Computed values

harmonic transition-state theory on r²SCAN+rVV10//rev-vdW-DF2 run on CNH(ads) → CN(ads) + H(ads) on Si-terminated NiSi₂(111) (remark: the same calculation in rev-vdW-DF2 missed its lab check on barriers) finished: log10 of the forward rate constant in s⁻¹ at 200 °C = 9.0, log10 of the forward rate constant in s⁻¹ at 300 °C = 9.9, log10 of the forward rate constant in s⁻¹ at 400 °C = 10.5, log10 kb (s⁻¹ per site, unit coverages) at 300 °C = 2.9